compound, symmetry, theory, average Bader volume per C atom [Å3], average Bader volume per H atom [Å3], average Bader volume per O atom [Å3], average Bader volume per N atom [Å3]
C10H28N32O8, P-1, r²SCAN+rVV10, 5.5, 2.5, 16.9, 12.6